DFT results

Crystal & Space group & System & Method & Product of bulk resistivity and electron mean free path for current along a, with constant mean free path [×10⁻¹⁶ Ω m²] & (ρ₀λ)_b, constant mean free path [×10⁻¹⁶ Ω m²] & ρ₀λ product along c (constant mean free path approximation) [×10⁻¹⁶ Ω m²] & Ratio λ/⟨σ⟩ of mean free path to direction-averaged conductivity (constant λ) [×10⁻¹⁶ Ω m²] \\
\hline
La$_{3}$Pd$_{4}$Ge$_{4}$ & Immm, no. 71 & structure optimized with r2SCAN, axes chosen so that c > b > a & LAK & 12.7 & 18.5 & 32.8 & 18.4 \\